Calculated properties

| Formula | Case | Theory | Result |
|---|---|---|---|
| aqueous [RuF5(OH)]²⁻ | octahedral, triplet | B3LYP-D4/C-PCM with no outer waters | shortest bond distance d(Ru–F) 1.916 Å; maximum bond length r_max(Ru–F) 2.010 Å; bond distance between ruthenium and the hydroxyl oxygen 1.943 Å |
| [RuF₄(OH)₂]²⁻ in aqueous solution | octahedral, S = 1 | B3LYP-D4/C-PCM with no outer waters | shortest bond distance d(Ru–F) 1.930 Å; maximum bond length r_max(Ru–F) 2.016 Å; bond distance between ruthenium and the hydroxyl oxygen 1.950 Å |
| aqueous-phase [RuF₄(OH)(H₂O)]− | octahedral, S = 1 | B3LYP-D4/C-PCM with no outer waters | shortest bond distance d(Ru–F) 1.909 Å; maximum bond length r_max(Ru–F) 1.960 Å; bond distance between ruthenium and the hydroxyl oxygen 1.909 Å; Ru–O distance to the aqua ligand 2.142 Å |